Calculated properties

MgHfIrIn (F-43m) / MS0 / calculated bandgap energy 0.00 eV
Pb6SSe5 (C2/m), +1% biaxial strain in the (100) plane, other dimensions held / GGA-PBEsol (remark: without LO-TO splitting) / highest phonon wavenumber at q = 0 (without LO–TO splitting) 162 cm⁻¹
BiTeO (I4/mmm) / GGA-PBEsol / lowest ω_opt(Γ) (< 0 if imaginary) 45.68 cm⁻¹
MgNi2Ga (P4/mmm) / vdW-DF2 / product of resistivity and electron mean free path, averaged over directions 8.129 10⁻¹⁶ Ω m² / ρλ figure of merit for basal-plane transport 7.741 10⁻¹⁶ Ω m² / ρλ along the c-axis 9.036 10⁻¹⁶ Ω m² / VRH Poisson's ratio 0.351
CdSi (Cmcm) / GGA-PBEsol / atomic volume 21.6 Å³ per atom
CaMg2PAs (P3m1) / rSCAN (remark: doubtful: it includes the strain energy of another functional's geometry) / formation enthalpy -1.14 eV per atom
CdHgZn3S5 (Imm2) / PET-OMAD-S (machine-learned potential) (remark: without LO-TO splitting) / highest phonon wavenumber at q = 0 (without LO–TO splitting) 316 cm⁻¹
CaTlSbBr2Cl4 (C2), +3% uniaxial strain along [001] / r2SCAN meta-GGA / a-axis lattice constant 7.156 Å / b-axis length 12.18 Å / lattice constant c 7.158 Å / crystal density 3.557 g/cm^3 / mean nearest-neighbour distance 2.772 Å / shortest Sb nearest-neighbour distance 2.663 Å